Simulation summary

When a V_Al^{0} center (6-fold site) in MgGaAlO4 (Cm, #8) (28 atoms/cell) is calculated with vdW-DF-cx, the theoretical widest gap in the density of states around EF is 2.971 eV and the theoretical energy of the lowest unoccupied state relative to the highest occupied state is 0.000 eV.
Measurements on GaAs0.5Sb0.5 (alloy, F-43m) find a band gap of 0.81 eV. When Ga2AsSb (P1, #1) is calculated with DFT (r2SCAN), the theoretical widest gap in the density of states around EF is 0.410 eV and the theoretical energy of the lowest unoccupied state relative to the highest occupied state is 0.410 eV.